Within LDA, monoclinic Ba4GeTeIBr [#10] (remark: doubtful: it includes the strain energy of another functional's geometry) is found to have an energy of mixing from Ba4GeTeI2 and Ba4GeTeBr2 in the P2/m structure of -7.539 meV/atom.